Calculated properties

crystal	symmetry	system	theory	remark	result
perovskite BaTiO3 with 2 K for Ba and 2 Nb for Ti per 8 formula units	-	one SQS configuration, stress-free cell, SG Cm, axes ordered a ≤ b ≤ c (pseudocubic), single domain, 0 K, fixed strain	DFT-LDA	the same calculation in r2SCAN+rVV10 missed its lab check; the cell is polar, so this may be a frozen ferroelectric's response	mean static relative permittivity 85.9; static k-value in the a direction 105; static dielectric tensor component ε_bb 105; static k value in the c direction 48.6
amorphous InZnO_x (In/Zn = 1/2)	-	Zn atom (bonded to 4 O and 1 H; to 5 O without the defect; 1.99 Å from the defect) at an O vacancy holding two H (charge +2; as one H on metal and a hydroxyl; the missing O was bonded to 1 In and 3 Zn; nearest metals Zn at 1.7 Å, In at 1.9 Å, Zn at 2.2 Å, Zn at 2.7 Å and In at 3.3 Å)	HSE06 on r2SCAN geometries	such values missed their lab check; a learned potential made the glass	⁶⁷Zn quadrupole coupling C_Q (eQV_zz/h) -12.1 MHz
TaN	P-62m	Ir migration by the vacancy mechanism, on Ta's site, paired with a vacancy of Ta, rich limits set by the pure elements or spontaneous vacancies, ignoring other compounds	r2SCAN meta-GGA	this method missed its lab check; may not be converged with the cell's size; diffusion in real samples may be far faster	Ta-rich activation energy for diffusion via equilibrium vacancies 6.22 eV; N-rich activation energy for diffusion via equilibrium vacancies 3.52 eV
α-quartz GeO2	P3121	interstitial Be, in the lowest form on its migration path	DFT (PBEsol)	not checked against measurements	P_min (q = +2, E_F at VBM), lowest principal value of the elastic dipole tensor P_ij (P > 0 for expansion) -3.0 eV; intermediate principal value of the elastic dipole tensor (positive = expansive) for charge state +2, Fermi level at the VBM 1.3 eV; highest principal component of the elastic dipole tensor, P_max (charge state +2, Fermi level at the valence band maximum, positive for expansion of the host) 2.2 eV
decomposition of SiClI* into SiI* and Cl* over Si/Ti-terminated TiSi2(131) in the C54 phase (lattice constants ordered a < b < c)	-	-	r2SCAN+rVV10//rev-vdW-DF2	not checked against measurements	ΔE_rxn (species adsorbed separately) -0.49 eV
amorphous Na2Si2O5	-	reaction Na-O + NH3 → Na-NH2 + H-O of one molecule with one Na-O bond, at one 2.33 Å bond picked as typical, with the attacked Na bonded to 5 O, and the leaving O to 1 Si and 3 Na at angles of 94°, 101° and 113° to the bond	rev-vdW-DF2 on r2SCAN+rVV10 geometries	the same calculation in r2SCAN+rVV10 missed its lab check on reaction energies; a learned potential made the glass; other bonds change too; the search is unsure in glasses with a metal; the attacked bond doesn't fully break	reaction energy relative to the gas-phase molecule and the pristine glass (negative = exothermic) 1.89 eV
zinc-blende GaP	F-43m	Os on Ga's site, net spin 1 μB at charge 0 and 2 μB at charge -1	HISS	the spin is unsure; such values missed their lab check	PL FWHM (0 K, electron capture, initial charge 0) 0.15 eV; free-to-bound emission linewidth at 0 K (hole capture in charge state -1) 0.15 eV
F⁻ attack on a GeH(SiH3)2-OH cluster representing SiGe with Ge–O bond rupture in aqueous medium	-	microsolvated by 3 extra waters, 1 mol/L etchant, associative route	r2SCAN-D4/SMD//B3LYP-D4	this method missed its lab check; rough, as its top isn't a saddle	Gibbs free energy of activation ΔG‡ at 25 °C for the greatest climb from the reactants or any previously reached minimum 82.6 kJ mol⁻¹; log10(k_Eyring/s⁻¹) per bond at 25 °C with 1 mol/L etchant -1.7
fluorinated m-HfO2(001) [7.6 bridging F nm⁻², 5.7 O nm⁻² → 2 F each]	-	reaction O(surface) + 2 HF(g) → 2 F(surface) + H2O(g), in-plane supercell area: 1.05 nm2	rev-vdW-DF2//r2SCAN+rVV10	not checked against measurements; the starting surface has a lower form	mean differential reaction energy over the range from zero to this coverage -1.31 eV; avg. reaction energy, initial coverage 3.8 nm⁻², final coverage as stated -0.75 eV
monoclinic ZrO2	-	Se_O, at the O site with 4 Zr neighbors (average distance 2.21 Å), spin moment 1 μB in the +5 charge state and 0 μB in the +4 charge state	DD-r2SCAN	it has rearranged away from the named sites; one charge is never the lowest (negative U); an unsure charge correction; such values missed their lab check	PL FWHM (0 K, electron capture, initial charge +5) 0.52 eV
a-SiO_x with x = 1.75 (simulation cell: Si40O70)	-	one NH3 molecule, at one cell's bottleneck, in a ring of 8 Si and 7 O atoms, centred 2.39 Å from the nearest atom of the undisturbed glass, closest contact H to O 1.98 Å	r2SCAN on r2SCAN+rVV10 geometries	not checked against measurements; the glass is a bond-switching model	activation energy of permeability (peak of the lowest-barrier path across the glass, gas-phase reference) 0.45 eV; diffusion activation energy E_D (maximum along the most favourable pathway through the glass, measured from the most stable site) 0.87 eV
amorphous ZrO2 on amorphous SiO2	-	Zr atom (bonded to 6 O at 1.94 to 2.55 Å; 2.8 Å from the defect's centre; 1.8 Å into the amorphous ZrO2 from the interface) at interstitial H (charge +1; 0.9 Å into the amorphous ZrO2 from the interface) in a stack	r2SCAN ΔSCF on HSE06 geometries	atoms' shifts narrowly missed their lab check; one small model of the interface; includes a wider rearrangement of the stack	Zr 3d core-level shift relative to the same atom in the defect-free structure 0.13 eV
monoclinic (P21/c) ZrO2 with Sc on 6.25% of the cation sites and Mo on 3.12% of the cation sites	-	stress-free, one quasi-random Zr29Sc2MoO64 cell	r2SCAN meta-GGA	not checked against measurements	energy referenced to the polar Pca21 structure -48.2 meV per formula unit
Pt2Si	I4/mmm, #139	freestanding 0.2 nm thick membrane with (112) surface orientation, made, conduction along [1-10] at 300 K, thickness of 1 atomic plane	RPBE on rescaled r2SCAN geometries	not checked against measurements	conductance per unit width in the ballistic limit (Fermi energy shifted by -0.2 eV) 4.75 G₀/nm; conductance per unit width in the ballistic limit (Fermi energy shifted by -0.1 eV) 3.04 G₀/nm; conductance per unit width in the ballistic limit (Fermi energy shifted by +0.1 eV) 3.10 G₀/nm; conductance per unit width in the ballistic limit (Fermi energy shifted by +0.2 eV) 3.22 G₀/nm
hydroxylated α-Al2O3(0001) with a bridging OH density of 15.3 nm⁻²	-	band of the rock of CH3 bonded to N (mixed with the bend of OH bonded to two Al; antisymmetric N-C stretch of CH3 bonded to N; the 2nd highest in wavenumber of 3 such; 2 modes per cell) at the reacting site after the step O-H* + SiMe2(NMe2)2 → O-SiMe2(NMe2)* + HNMe2, slab model with a cell area of 1.4 nm²	r2SCAN+rVV10	such values missed their lab check in r2SCAN+rVV10; the product may have lower forms	ν̃_harm of the band's lowest-wavenumber component 1156 cm⁻¹; harmonic wave number of the uppermost mode in the band 1180 cm⁻¹
amorphous 1:2:1 indium-gallium-zinc oxide	-	Ga atom (bonded to 4 O; 2.55 Å from the defect) at interstitial H (charge -1; as H on metal; nearest metals In at 1.7 Å, Ga at 1.8 Å, Ga at 2.5 Å, Zn at 3.1 Å and Ga at 3.4 Å)	r2SCAN meta-GGA	such values missed their lab check; a learned potential made the glass; usually not the lowest form at this charge; includes a lasting rearrangement of the glass	⁷¹Ga QCC (C_Q) 19.0 MHz; η_Q 0.09